Computed values

Compound & Case & Method & Remark & Result \\
\hline
dried amorphous SiO2, with strained, exposed Si and 1.4 free OH per nm² & C atom (in C2H6N; bonded to 3 H and N; one of 2 alike) of reacted SiH(NMe2)3 (split into C4H13N2Si (on O) and C2H6N (on Si)), coverage 0.69 per nm² & PBEsol ΔSCF on r2SCAN+rVV10 geometries & its lab check passed, but had no case like this; one small patch, and a learned potential made the glass; the surface is metastable, as it has a lower form; other products may be lower & core-level C 1s binding energy (from the vacuum level of the adsorbate-free surface, calibrated to one measured line) 291.49 eV \\
O(2×1)/Mo(110) with threefold-hollow adsorption at θ_O = 0.5 & C atom (bonded to H, 2 C and Mg; C-C 1.41 to 1.42 Å, C-Mg 2.48 Å; one of 5 alike) of intact adsorbed MgCp2, θ = 0.89 nm⁻² & RPBE ΔSCF on r2SCAN+rVV10 geometries & its lab check passed, but had no case like this; partly dissociated, with a bond stretched by over 18% & core-level C 1s binding energy (from the Fermi level, calibrated to one measured line) 283.77 eV \\
(2×2)-O/Ru(0001) (0.25 ML, hcp hollow) & C atom (bonded to 3 F and C) of intact adsorbed CF3COOH, θ = 0.99 nm⁻² & RPBE ΔSCF on r2SCAN+rVV10 geometries & its lab check passed, but had no case like this & core-level C 1s binding energy (from the Fermi level, calibrated to one measured line) 291.87 eV \\
hydroxylated monoclinic HfO2(-111), with 2.3 terminal OH and 2.3 bridging OH per nm² & C atom (in C2H7HfNO; bonded to 3 H and N; one of 2 alike) of the adsorbed product of the step (O)2Hf(NMe2)2* + H2O → (O)2Hf(NMe2)(OH)* + HNMe2 (earlier: Hf(NMe2)4 binds at O-H and loses NMe2 as HNMe2, then the grafted group loses NMe2 as HNMe2 to another O-H), coverage 0.76 per nm² & r2SCAN ΔSCF on r2SCAN+rVV10 geometries & its lab check passed, but had no case like this; the product may have lower forms & core-level C 1s binding energy (from the vacuum level of the adsorbate-free surface, calibrated to one measured line) 290.52 eV \\
hydroxylated α-Al$_{2}$O$_{3}$ (0001) facet with bridge-bonded OH at a surface concentration of 15.3/nm² & C atom (in C4H12NSi; bonded to 3 H and N; one of 2 alike) of the adsorbed product of the step O-H* + SiMe2(NMe2)2 → O-SiMe2(NMe2)* + HNMe2, θ = 0.73 nm⁻² & HSE06 ΔSCF on r2SCAN+rVV10 geometries & its lab check passed, but had no case like this; the product may have lower forms & core-level C 1s binding energy (from the vacuum level of the adsorbate-free surface, calibrated to one measured line) 290.17 eV \\